First-principles data

rigid-ion Morse (force field) gives TiGe2O6 (space group C222) a frequency of the highest optical mode at Γ in the computed cell of 1039 1/cm.

PET-MAD-S 1.6+D3(BJ) (machine-learned potential) predicts that ordered AlAs0.5P0.5 (space group P-4m2) has a frequency of the highest optical mode at Γ in the computed cell of 416.9 1/cm and an AlP–AlAs mixing energy (F-43m endmembers as reference) of 7.259 meV/atom.

PET-OMat-S (machine-learned potential) gives Nb2WO8 (space group Cmmm) a frequency of the highest optical mode at Γ in the computed cell of 846.6 1/cm.

PET-OMAD-S (machine-learned potential) predicts that ordered CdTe0.75Se0.25 (space group P-43m) has a frequency of the highest optical mode at Γ in the computed cell of 164.4 1/cm and a CdTe–CdSe mixing energy (F-43m endmembers as reference) of 10.43 meV/atom.

revPBE+D3(BJ) predicts that ordered CdSe0.5S0.5 (space group P-4m2) has a frequency of the highest optical mode at Γ in the computed cell of 277.4 1/cm and a CdSe–CdS mixing energy (F-43m endmembers as reference) of 4.725 meV/atom.

PET-OMat-S+D3(BJ) (machine-learned potential) predicts that ferroelectric LiTaO3 (space group R3c) has a frequency of the highest optical mode at Γ in the computed cell of 902.1 1/cm.

PET-OMat-S (machine-learned potential) gives PbHg2Sn2S5 (space group I4/mmm) a frequency of the highest optical mode at Γ in the computed cell of 230.3 1/cm.

DFT-r2SCAN predicts that ordered Zn0.5Hg0.5S0.5Te0.5 (space group R3m) has a frequency of the highest optical mode at Γ in the computed cell of 297.0 1/cm.

DFT-r2SCAN predicts that In6SbAs4P (space group Cm) has a frequency of the highest optical mode at Γ in the computed cell of 303.8 1/cm and an In3As2P–In3SbAs2 mixing energy (Cmc21 endmembers as reference) of 7.862 meV/atom.

Tersoff (force field) gives Si3Ge5 (space group P-43m) a frequency of the highest optical mode at Γ in the computed cell of 438.7 1/cm and a ΔH_mix from the Fd-3m end members Ge and Si of 7.829 meV/atom.

DFT-PBE gives jadeite (NaAlSi2O6) a frequency of the highest optical mode at Γ in the computed cell of 1040 1/cm.

PET-OMat-S (machine-learned potential) predicts that WMoIrCoCu4 (space group Amm2) has a frequency of the highest optical mode at Γ in the computed cell of 237.6 1/cm and a WMoIrCo5–WMoIrCu5 mixing energy (Amm2 endmembers as reference) of 31.24 meV/atom.

PET-OMat-S (machine-learned potential) gives ordered Rb1.5K0.5SeBr6 (space group P-4m2) a frequency of the highest optical mode at Γ in the computed cell of 210.3 1/cm and a K2SeBr6–Rb2SeBr6 mixing energy (Fm-3m endmembers as reference) of 0.267 meV/atom.

MACE-MPA-0+D3(BJ) (machine-learned potential) gives ordered Al0.5Ga0.5As (space group Cm) a frequency of the highest optical mode at Γ in the computed cell of 345.8 1/cm.

PET-MAD-S 1.6 (machine-learned potential) predicts that Pb4SnSeTe2S2 (space group Imm2) has a frequency of the highest optical mode at Γ in the computed cell of 192.7 1/cm.

PET-OMat-S (machine-learned potential) predicts that ZrTi2Ta2N5 (space group Immm) has a frequency of the highest optical mode at Γ in the computed cell of 572.9 1/cm.

PET-OMAD-S (machine-learned potential) gives TlInPb2I6 (space group Amm2) a frequency of the highest optical mode at Γ in the computed cell of 101.7 1/cm and a TlPbI3–InPbI3 mixing energy (Cmcm endmembers as reference) of -0.413 meV/atom.

SevenNet-0 (machine-learned potential) predicts that SnSiO4 (space group I41md) has a frequency of the highest optical mode at Γ in the computed cell of 828.5 1/cm.

PET-MAD-S 1.6 (machine-learned potential) gives Si4GeC3 (space group P-43m) a frequency of the highest optical mode at Γ in the computed cell of 703.7 1/cm and a SiC–SiGe mixing energy (F-43m endmembers as reference) of 417.4 meV/atom.

DFT-PBEsol predicts that Sr2HfTiO6 (space group I4/m) has a frequency of the highest optical mode at Γ in the computed cell of 822.5 1/cm.

DFT-PBEsol predicts that ordered Zr0.5Ti0.5O2 (space group P21/m) has a frequency of the highest optical mode at Γ in the computed cell of 720.5 1/cm.

DFT-PBEsol gives ordered LiTa0.5Nb0.5O3 (space group R3) a frequency of the highest optical mode at Γ in the computed cell of 891.5 1/cm and a LiTaO3–LiNbO3 mixing energy (R3c endmembers as reference) of 1.800 meV/atom.

DFT-PBE gives In2AlGa2As4Sb (space group Cm) a frequency of the highest optical mode at Γ in the computed cell of 332.9 1/cm and an In2Ga3As4Sb–In2Al3As4Sb mixing energy (Cm endmembers as reference) of 0.767 meV/atom.

DFT (LDA) predicts that Ba2CaNBi (space group P4/mmm) has a frequency of the highest optical mode at Γ in the computed cell of 186.9 1/cm.